{"formula": "m-HfO2", "case": "point defect In_{Hf}, M_tot = 2 μ_B at q = +1, M_tot = 1 μ_B at q = 0", "xc": "HSE06", "remark": "the same atoms are lower as another defect; from an extrapolated curve; such values missed their lab check", "relaxation energy (charge +1, from the geometry of charge 0) [eV]": 1.02, "Huang Rhys factor (charge +1, from the geometry of charge 0)": 33}
{"formula": "quartz (SiO2)", "sg": "P3_221", "case": "point defect C_{O}, μ_tot(q = +1) = 1 μB, μ_tot(q = 0) = 2 μB, q = 0 in a metastable atomic configuration", "xc": "DD-r2SCAN", "remark": "one charge is never the lowest (negative U); such values missed their lab check", "relaxation energy (charge +1, from the geometry of charge 0) [eV]": 2.58, "relaxation energy (charge 0, from the geometry of charge +1) [eV]": 3.31}
{"formula": "β-Si3N4", "sg": "P63/m", "case": "C on Si's site next to interstitial H, net spin 0 μB at charge -1 and 1 μB at charge -2", "xc": "DD-r2SCAN", "remark": "it has rearranged away from the named sites; one charge is never the lowest (negative U); such values missed their lab check", "relaxation energy (charge -1, from the geometry of charge -2) [eV]": 2.07}
{"formula": "4H-SiC", "sg": "P63mc", "case": "interstitial Co, net spin 1 μB at charge 0 and 0 μB at charge -1", "xc": "HISS", "remark": "one charge is never the lowest (negative U); such values missed their lab check", "relaxation energy (charge 0, from the geometry of charge -1) [eV]": 0.39, "Huang Rhys factor (charge 0, from the geometry of charge -1)": 5.7, "effective phonon energy (charge 0, along the 0/-1 configuration coordinate) [meV]": 61, "relaxation energy (charge -1, from the geometry of charge 0) [eV]": 0.37, "Huang Rhys factor (charge -1, from the geometry of charge 0)": 5.3, "effective phonon energy (charge -1, along the 0/-1 configuration coordinate) [meV]": 61}
{"formula": "monoclinic Ga2O3", "case": "point defect V_{Ga}, Ga site in a shell of 4 O, mean radius 1.84 Å, charge states +2 and +1 with net moments of 3 μB and 2 μB respectively", "xc": "HSE06", "remark": "the same atoms are lower as another defect; the spin is unsure; from an extrapolated curve; such values missed their lab check", "relaxation energy (charge +2, from the geometry of charge +1) [eV]": 1.05, "Huang Rhys factor (charge +2, from the geometry of charge +1)": 28}
{"formula": "corundum (Al2O3)", "case": "point defect V_{O}, M_tot = 0 μ_B at q = +2, M_tot = 1 μ_B at q = +1", "xc": "DD-r2SCAN", "remark": "such values missed their lab check", "relaxation energy (charge +2, from the geometry of charge +1) [eV]": 1.64, "Huang Rhys factor (charge +2, from the geometry of charge +1)": 26, "effective phonon energy (charge +2, along the +2/+1 configuration coordinate) [meV]": 57, "relaxation energy (charge +1, from the geometry of charge +2) [eV]": 1.62, "Huang Rhys factor (charge +1, from the geometry of charge +2)": 25, "effective phonon energy (charge +1, along the +2/+1 configuration coordinate) [meV]": 57}
{"formula": "diamond cubic Si", "case": "point defect Ta_{i}, M_tot = 1 μ_B at q = 0, M_tot = 0 μ_B at q = -1", "xc": "r2SCAN", "remark": "such values missed their lab check", "relaxation energy (charge 0, from the geometry of charge -1) [eV]": 0.07, "Huang Rhys factor (charge 0, from the geometry of charge -1)": 2.7, "effective phonon energy (charge 0, along the 0/-1 configuration coordinate) [meV]": 24, "relaxation energy (charge -1, from the geometry of charge 0) [eV]": 0.06, "Huang Rhys factor (charge -1, from the geometry of charge 0)": 2.4, "effective phonon energy (charge -1, along the 0/-1 configuration coordinate) [meV]": 25}
{"formula": "monoclinic ZrO2", "case": "point defect In_{Zr}, M_tot = 1 μ_B at q = 0, M_tot = 0 μ_B at q = -1", "xc": "DD-r2SCAN", "remark": "the same atoms are lower as another defect; from an extrapolated curve; such values missed their lab check", "relaxation energy (charge 0, from the geometry of charge -1) [eV]": 1.08, "Huang Rhys factor (charge 0, from the geometry of charge -1)": 27}
{"formula": "wurtzite GaN", "sg": "P6_3mc", "case": "point defect K_{Ga}, M_tot = 1 μ_B at q = -1, M_tot = 0 μ_B at q = -2", "xc": "r2SCAN", "remark": "such values missed their lab check", "relaxation energy (charge -1, from the geometry of charge -2) [eV]": 0.33, "Huang Rhys factor (charge -1, from the geometry of charge -2)": 9.2, "effective phonon energy (charge -1, along the -1/-2 configuration coordinate) [meV]": 24, "relaxation energy (charge -2, from the geometry of charge -1) [eV]": 0.57, "Huang Rhys factor (charge -2, from the geometry of charge -1)": 16, "effective phonon energy (charge -2, along the -1/-2 configuration coordinate) [meV]": 29}
{"formula": "2H-AlN", "case": "point defect N_{Al}, M_tot = 1 μ_B at q = +1, M_tot = 0 μ_B at q = 0", "xc": "r2SCAN", "remark": "such values missed their lab check", "relaxation energy (charge +1, from the geometry of charge 0) [eV]": 1.42, "relaxation energy (charge 0, from the geometry of charge +1) [eV]": 0.89}
{"formula": "zincblende Si0.5Ge0.5", "case": "nearest-neighbor Ga_{Si}–V_{Si} pair, ordered compound, not a random alloy, M_tot(q = 0) = 1 μB, M_tot(q = -1) = 0 μB", "xc": "DD-r2SCAN", "remark": "the same atoms are lower as another defect; the spin is unsure; may be a broken-symmetry spin state; such values missed their lab check", "relaxation energy (charge 0, from the geometry of charge -1) [eV]": 0.04, "Huang Rhys factor (charge 0, from the geometry of charge -1)": 3.7, "effective phonon energy (charge 0, along the 0/-1 configuration coordinate) [meV]": 11, "relaxation energy (charge -1, from the geometry of charge 0) [eV]": 0.11, "Huang Rhys factor (charge -1, from the geometry of charge 0)": 8.1, "effective phonon energy (charge -1, along the 0/-1 configuration coordinate) [meV]": 13}